{"compound": "Zr3GeO8", "space_group": "I-42m", "method": "PBEsol", "max. thickness-shear k² [%]": 35.9, "highest e31,f of a substrate-clamped film [C/m²]": 3.58, "(e31,f²/ε)_max [GPa]": 45.7}
{"compound": "Rb4BaSrAg2", "space_group": "P3m1", "method": "r2SCAN+rVV10", "D_calc [g/cm3]": 2.61, "energy relative to competing phases [meV/atom]": 49, "crystal binding energy relative to isolated atoms [eV/atom]": 1.81, "Fermi-level density of states [per eV per atom]": 0.68}
{"compound": "SnS2", "space_group": "P63/mmc", "system": "temperature: 600, doping: 20", "method": "r2SCAN's bands with HSE06's correction to the gap (with spin-orbit coupling)", "calculated E_g with SOC (negative values indicate band overlap) [eV]": 2.25}
{"compound": "Ir2B", "space_group": "P63/mmc", "method": "r²SCAN", "integrated solar absorptance A_sol of an optically flat surface [%]": 33, "plasmonic quality factor −ε_1/ε_2 at 633 nm": 0.01, "reflectance (633 nm) [%]": 56, "daylight transmittance at a film thickness of 10 nm [%]": 18, "polarization-dependent reflectance difference (633 nm) [points]": 16, "mean imaginary relative permittivity ε″ due to interband transitions in the 800–2500 nm range": 25.6}
{"compound": "hexagonal Pt2Ag3", "space_group": "P6_3/mmc, No. 194", "method": "r2SCAN+rVV10", "transport spin polarization (negative if minority spins dominate) [%]": 0.0, "RMS Fermi velocity v_F,rms [10⁵ m/s]": 7.81, "ħω_p (minimum over directions) [eV]": 5.90, "bulk resistivity times mean free path, ρ_0λ [10⁻¹⁶ Ω m²]": 8.9, "resistivity–mean free path product along the most favorable axis [10⁻¹⁶ Ω m²]": 7.6, "ρλ along the worst axis [10⁻¹⁶ Ω m²]": 13.6}
{"compound": "rhombohedral Sr2Mg3Hg", "space_group": "R-3m, No. 166", "method": "r²SCAN", "energy width of the hyperbolic regime [eV]": 0.00, "chroma in the L*a*b* color space": 16, "lightness L*": 89, "CIE a*": -2, "CIELAB yellow-blue coordinate b*": 15, "minimum principal-axis plasma energy ħω_p,min [eV]": 4.58}
{"compound": "ScNi2Zn", "space_group": "Fm-3m", "method": "r²SCAN", "heat of formation [eV/atom]": -0.40}
{"compound": "orthorhombic Hg3Pb", "space_group": "Cmmm, No. 65", "method": "PBEsol", "magnetization M [Bohr magnetons per atom]": 0.00}